DFT results

| Compound | Space group | Case | Theory | Remark | Isotropic ¹⁷O hyperfine coupling a [MHz] | Axial ¹⁷O hyperfine coupling b (A∥ = a + 2b) [MHz] | Quadrupole coupling eQVzz/h of ¹⁷O [MHz] | Net spin on the atom (in its Voronoi cell) [electrons] |
|---|---|---|---|---|---|---|---|---|
| HfO2 | Pca21 | Ta on Hf's site next to Zr on Hf's site, charge -1, spin 1, about C1 symmetry, nucleus: O with 2 Hf at 2.03 to 2.10 Å and 1 Zr at 2.16 Å, 3.56 Å from the atom with the most spin | PBEsol on HSE06 geometries | the electron may be partly the host's own | -5.35 | -1.33 | 1.38 | 0.034 |
| α-Al2O3 | - | Ga(Al)–Ga(Al) pair, charge +1, spin 1/2, about C1 symmetry, nucleus: O with 3 Al at 1.85 to 2.01 Å and 1 Ga at 1.89 Å, 2.89 Å from the atom with the most spin | PBEsol on HSE06 geometries | - | 0.09 | -4.91 | -2.96 | 0.028 |